Calculated properties

Compound	Symmetry	Case	Method	Static frequency of the lowest-lying zone-centre optic mode at 300 K by SCPH with a machine-learning interatomic potential [cm⁻¹]
TiCuAu3	Cm	temperature: 300	PET-OMat, anharmonic (SCPH), static frequency at 300 K, on a structure that the potential relaxed and DFT didn't	79
Sc2ZnB6	P6/mmm	temperature: 300	PET-OMAD, anharmonic (SCPH), static frequency at 300 K, on a structure that the potential relaxed and DFT didn't	98
scandium nickel borocarbide	I4/mmm	temperature: 300	PET-MAD, anharmonic (SCPH), static frequency at 300 K, on a structure that the potential relaxed and DFT didn't	162
iron(II) oxide	Fm-3m	temperature: 300	PET-OMat, anharmonic (SCPH), static frequency at 300 K, on a structure that the potential relaxed and DFT didn't	280